DFT results

Task: estimate the PBE result for Hf2N2O (space group Cc, monoclinic) (remark: doubtful).
Answer: electron effective mass m* 1.01 m_e

Task: estimate the PBEsol result for O6PbSrTi2 (space group P4/mmm, tetragonal) (remark: doubtful).
Answer: electron effective mass m* 0.62 m_e

Q: What does rev-vdW-DF2 give for ordered GeS0.25Se0.75 (space group Pm, monoclinic) ((001) in-plane biaxial strain of -2.4%) (remark: doubtful: the gap is so narrow that the bands may be inverted)?
A: The electron effective mass m* is 0.21 m_e.

Task: estimate the PBEsol result for Tl2Ga2SeTe3 (space group Fmm2) (remark: doubtful: the gap is so narrow that the bands may be inverted).
Answer: electron effective mass m* 0.13 m_e

Task: estimate the PW91 result for O3SnZn (space group R32, rhombohedral) (R32 phase prior to relaxation).
Answer: electron effective mass m* 0.19 m_e

Q: What does PBEsol give for a nanosheet of MoTe2 (+1.6% in-plane uniaxial strain perpendicular to the shortest lattice vector, other dimensions fixed)?
A: The electron effective mass m* is 0.53 m_e.

Q: What does PBE give for BiLi6Sb (space group R-3m, rhombohedral) ((0001) in-plane biaxial strain of -0.5%)?
A: The electron effective mass m* is 0.33 m_e.

Q: What does LAK give for Br4Ge (space group P-43m, cubic) ((001) in-plane biaxial strain of +3%) (remark: doubtful)?
A: The electron effective mass m* is 0.56 m_e.

Task: estimate the PBEsol result for AlAsGaSb (space group R3m, rhombohedral) ((0001) in-plane biaxial strain of +3%) (remark: doubtful: the gap is so narrow that the bands may be inverted).
Answer: electron effective mass m* 0.11 m_e

Q: What does r2SCAN give for AlAs3Ga2 (space group P3m1, trigonal)?
A: The electron effective mass m* is 0.08 m_e.

Task: estimate the r²SCAN+D3(BJ)-ATM result for BiC2Nb (space group P6_3mc, hexagonal) (at 0.5 GPa).
Answer: electron effective mass m* 0.41 m_e

Q: What does LDA give for In2N5Sc2Y (space group P-1, triclinic)?
A: The electron effective mass m* is 0.44 m_e.